Calculated properties

Formula	Space group	Case	Method	Result
Hf2Si4TiZr	Pm	(100) biaxial strain, ε = -0.75%	DFT-PBEsol	distance from Hf to its farthest first-shell neighbor 2.901 Å; out-of-plane strain normal to (100) 0.399 %
HfTiGe2	Cmmm	+1.5% uniaxial strain along [010]	DFT-PBE	distance from Hf to its farthest first-shell neighbor 3.159 Å; mean transverse strain ε_trans -0.320 %
Hf2Si8Ti3Zr3	Pmm2	-	DFT (r2SCAN)	distance from Hf to its farthest first-shell neighbor 3.337 Å
Hf3Ti2N5	C2/m	-0.75% biaxial strain in the (100) plane	DFT-PBE	distance from Hf to its farthest first-shell neighbor 2.259 Å; out-of-plane strain normal to (100) 0.586 %
HfMgO5Ti	Amm2	-	DFT-PBEsol	distance from Hf to its farthest first-shell neighbor 2.213 Å
HfO6SiSn	P2	(001) biaxial strain, ε = -1%	DFT-PBE	distance from Hf to its farthest first-shell neighbor 1.940 Å; out-of-plane strain normal to (001) 1.158 %
Hf3SnZr4	Pmm2	+3% axial strain in the [001] direction	DFT-PBE	distance from Hf to its farthest first-shell neighbor 3.314 Å; mean transverse strain ε_trans -0.890 %
HfSnO4	P21/c	+2% uniaxial strain along [001]	DFT-PBEsol	distance from Hf to its farthest first-shell neighbor 2.081 Å; mean transverse strain ε_trans -0.712 %
HfTi3VN5	Cm	-1% biaxial strain in the (100) plane	DFT (r2SCAN)	distance from Hf to its farthest first-shell neighbor 2.201 Å; out-of-plane strain normal to (100) 0.713 %
HfIr2Si4Ti	Pm	-3% axial strain in the [010] direction	DFT (r2SCAN)	distance from Hf to its farthest first-shell neighbor 2.993 Å; mean transverse strain ε_trans 0.991 %
TiHf	Pmm2	-	DFT-PBEsol	distance from Hf to its farthest first-shell neighbor 3.200 Å
HfO4W	Pc	(010) biaxial strain, ε = -0.8%	DFT-PBE	distance from Hf to its farthest first-shell neighbor 2.180 Å; out-of-plane strain normal to (010) 0.753 %
HfZrO4	Pc	-4.5% biaxial strain in the (001) plane	DFT-PBEsol	distance from Hf to its farthest first-shell neighbor 2.169 Å; out-of-plane strain normal to (001) 3.400 %
baddeleyite-type HfO2	-	(001) biaxial strain, ε = +0.75%	DFT-PBEsol	distance from Hf to its farthest first-shell neighbor 2.229 Å; out-of-plane strain normal to (001) -0.676 %
Hf3ZrSe5Te3	Pm	-4.5% biaxial strain in the (001) plane	PBE+D3(BJ)	distance from Hf to its farthest first-shell neighbor 2.870 Å; out-of-plane strain normal to (001) 2.149 %
Hf2N4TiZr	Cm	(010) biaxial strain, ε = +1.5%	DFT-PBEsol	distance from Hf to its farthest first-shell neighbor 2.300 Å; out-of-plane strain normal to (010) -0.976 %
Hf2N4NbZr	Cmmm	-	DFT-PBEsol	distance from Hf to its farthest first-shell neighbor 2.242 Å
HfTiO4	Pc	-2.4% biaxial strain in the (001) plane	DFT-PBEsol	distance from Hf to its farthest first-shell neighbor 2.266 Å; out-of-plane strain normal to (001) 2.309 %
Hf3WO8	Cmmm	-0.5% biaxial strain in the (001) plane	DFT-PBE	distance from Hf to its farthest first-shell neighbor 2.117 Å; out-of-plane strain normal to (001) 0.444 %
GeHfO8Ti2	Pmm2	-	PBE+D3(BJ)	distance from Hf to its farthest first-shell neighbor 2.028 Å
HfPtS4	P2/m	(100) biaxial strain, ε = +0.75%	r²SCAN+D3(BJ)	distance from Hf to its farthest first-shell neighbor 2.537 Å; out-of-plane strain normal to (100) -0.649 %
Hf3Mo3N8Nb2	Pm	-1.5% axial strain in the [100] direction	DFT-PBEsol	distance from Hf to its farthest first-shell neighbor 2.278 Å; mean transverse strain ε_trans 0.391 %
Hf3ZrTa2N6	C2	-1.2% uniaxial strain along [001]	DFT-PBE	distance from Hf to its farthest first-shell neighbor 2.288 Å; mean transverse strain ε_trans 0.343 %
HfSe4V	Cmmm	+2% axial strain in the [100] direction	DFT-PBEsol	distance from Hf to its farthest first-shell neighbor 2.717 Å; mean transverse strain ε_trans -0.814 %